First-principles data

Task: estimate the LDA result for CaMoS4 in I41/a.
Answer: bulk modulus 50 GPa

Q: What does GFN1-xTB (tight binding) give for ordered Ge<sub>0.25</sub>Si<sub>0.75</sub> in P-4m2, tetragonal (-0.75% isotropic strain within the (001) plane)?
A: The volume is 22.4 Å³/atom.

Q: What does PBEsol give for AlZr<sub>4</sub>InC<sub>2</sub> in P-6m2, hexagonal?
A: The density of states within about 0.2 eV of the Fermi level is 0.312 states/eV per atom, the shear modulus (Hill average) is 93.66 GPa, the Young's modulus (Hill average) is 226.7 GPa, the elastic constant C11 is 272.7 GPa, the elastic constant C12 is 65.72 GPa and the elastic constant C13 is 65.77 GPa.

Q: What does OFR2 give for Sc<sub>2</sub>NbB<sub>6</sub> in P6/mmm, hexagonal?
A: The density of states within about 0.2 eV of the Fermi level is 0.178 states/eV per atom.

Task: estimate the rVV10 result for In<sub>2</sub>HfN<sub>2</sub> in R-3m, rhombohedral.
Answer: volume 18.2 Å³/atom

Task: estimate the PBEsol result for RuPt in P-3m1.
Answer: volume 14.2 Å³/atom

Task: estimate the SevenNet-0 (machine-learned potential) result for LaNiCuGa in R3m, rhombohedral.
Answer: lowest optical phonon at the zone centre (negative if imaginary) 69.90 cm⁻¹

Task: estimate the rMS-RPBEl result for beta-niobium subnitride.
Answer: volume 13.4 Å³/atom

Q: What does HSE06 give for Pt2AuCu3 in P4/mmm?
A: The calculated band gap is 0.00 eV.

Task: estimate the r2SCAN result for ordered Nb<sub>3</sub>Te<sub>0.5</sub>Se<sub>0.5</sub> in Pm-3, cubic.
Answer: bulk modulus 174 GPa

Q: What does HSE06 give for Hf4GeSn3 in P-43m (on the lattice of Pb4GeSn3)?
A: The calculated band gap is 0.57 eV.

Task: estimate the PBEsol result for LaTaO4 in I41/a (+3.6% biaxial strain in the (001) plane, other dimensions held).
Answer: calculated band gap 4.46 eV